Computed values

LAK predicts that Sc2GeO4 in Fd-3m (at 4 GPa) has a theoretical energy band gap of 2.32 eV.